First-principles data

With r2SCAN, we obtain for LiLuC in F-43m an average κ_L at room temperature of 31.76 W m-1 K-1 and an isotropic average of the lattice thermal conductivity tensor at room temperature in the absence of isotopic disorder of 32.03 W m-1 K-1.

Calculations on InGa3P2As2 in R3m with PET-MAD-S 1.6 (machine-learned potential) yield an average κ_L at room temperature of 18.73 W m-1 K-1, an in-plane (⊥ c) lattice thermal conductivity at room temperature of 21.62 W m-1 K-1, a κ_L along the c axis at room temperature of 12.96 W m-1 K-1 and an isotropic average of the lattice thermal conductivity tensor at room temperature in the absence of isotopic disorder of 19.00 W m-1 K-1.